solid Pd(C9H5F5NO)2 (C9H5F5NO has SMILES [O-]C(=Cc1ccccn1)C(F)(F)C(F)(F)F), molecular crystal, space group P21/c, 2 formula units per primitive cell
functional: rev-vdW-DF2
remark: this method missed its lab check on differences between like compounds; melting and decomposition are ignored; this method overstates metal-organics' vapor pressures, on average over tenfold; this functional's sublimation energies depend on the pseudopotentials
log₁₀(P_sat/Pa) at 25 °C: -7.7
log₁₀(P_sat/Pa) at 150 °C: 0.2
log₁₀(P_sat/Pa) at 200 °C: 2.1
log₁₀(P_sat/Pa) at 250 °C: 3.7
sublimation point at 1 Torr: 474 K

SiICH3* → CH3* + SiI* on the Si-terminated ZrSi2(021) surface (c < a < b)
functional: optB88-vdW//rev-vdW-DF2
remark: the same calculation in rev-vdW-DF2 missed its lab check
forward barrier E_a,fwd, referenced to the adsorbed reactant: 1.39 eV

monoclinic ZrO2, silicon–germanium defect pair (Si_Zr–Ge_Zr), charge -1, spin 1/2, about C1 symmetry, nucleus: O with 1 Ge at 1.82 Å and 2 Zr at 2.11 to 2.18 Å, 1.82 Å from the atom with the most spin
functional: hybrid DFT (HSE06)
remark: this charge is never the stable one
N_p↑ − N_p↓ in the atom's PAW sphere: 0.050 electrons

outward diffusion of B at the Al/Ru-terminated RuAl(110) surface, 1.3 B atoms/nm², from its most stable site up to 2.15 Å deep to that on the surface
functional: r²SCAN+rVV10 + harmonic transition-state theory on rescaled rev-vdW-DF2 geometries and vibrations
remark: not checked against measurements; the slab may have a lower magnetic state
log10 k (k in s⁻¹) at 200 °C: 10.0
log10 k (k in s⁻¹) at 300 °C: 10.5
log10 k (k in s⁻¹) at 400 °C: 10.9

tetragonal SrTiO3, nickel dopant on a titanium site (Ni_Ti), charge -1, spin 1/2, about C1 symmetry, nucleus: Ti with 6 O at 1.89 to 2.04 Å, 3.89 Å from the atom with the most spin
functional: hybrid DFT (HSE06)
remark: hardly checked against measurements for such a metal; some of the distortion may be the host's own
smallest-magnitude principal value of the ⁴⁷Ti hyperfine tensor: -0.31 MHz
⁴⁷Ti principal hyperfine coupling constant (intermediate in magnitude): -0.78 MHz
principal titanium-47 hyperfine parameter of greatest magnitude: -0.79 MHz
core contribution to A_iso(⁴⁷Ti): 0.15 MHz

cubic rocksalt (B1) Zn0.67Mg0.33O doped with yttrium on 12.5% of the cation sites, charge-balanced by vacancies on 6.25% of the cation sites, fully relaxed, single Zn23Mg16Y6O48 SQS
functional: r²SCAN+rVV10
ECN(O): 5.3
average bond length of O: 2.129 Å

non-crystalline HfAl2O5, one Kr atom, site of lowest insertion energy in one supercell, nearest atom of the unperturbed glass 0.64 Å from its center, tightest contact Kr–Al 2.62 Å
functional: rev-vdW-DF2 on r²SCAN+rVV10 geometries
remark: not checked against measurements; a learned potential made the glass; bonds of the glass change
incorporation energy E_inc (free-gas reference, negative means bound): 1.94 eV

HCl-modified GaN(0001) (5.7 HCl adsorbed per nm², top Ga initially 75% OH-capped and 25% H2O-capped), 1.05 nm² surface cell
functional: r²SCAN+rVV10
remark: a rebuilt layer, which a real surface needn't reach; from a provisional projection; the polar slab has an unscreened field; the starting surface has a lower form
bond-averaged ICOHP before surface treatment for the retained back bonds to gallium of a raised surface nitrogen atom binding 2 added H: -5.64 eV
mean ICOHP of unbroken N–Ga backbonds after surface modification (lifted surface N bound to 2 added H): -4.57 eV

Ir (Fm-3m), Ru on Ir's site, 108-site supercell
functional: DFT (r2SCAN)
Ru site moment, m(Ru): 0.00 μB

IrAl (Pm-3m, #221), zinc diffusing by the vacancy mechanism, on the Ir sublattice, in a pair with one Ir vacancy
functional: PBEsol on r²SCAN geometries
remark: not checked against measurements; an upper bound; activation energies built on it missed their lab check
barrier to long-range 3D migration: 4.63 eV
maximum saddle-point energy of the dopant-moving jumps, with the lowest dopant–vacancy pair as zero: 1.08 eV

interstitial Ag near the interface of amorphous Al2O3 on amorphous InGa3Zn2O8, 1.5 Å into the amorphous InGa3Zn2O8 from interface 2, bonded to 4 O at charge +3, bonded to 3 O + 1 Zn at charge +1, Fermi level at the VBM of amorphous InGa3Zn2O8, against fcc Ag
functional: DFT (r2SCAN)
remark: one site in one model; includes a wider rearrangement of the stack; not checked against measurements
formation energy (q = +1): -0.58 eV

gas-phase dissociation BCl2(iPr-amd) → BCl(iPr-amd) + Cl, iPr-amd: N,N'-diisopropylacetamidinato
functional: B2GP-PLYP-D3(BJ)//ωB97X-D3(BJ)
remark: not checked against measurements
bond dissociation energy at 0 K: 4.45 eV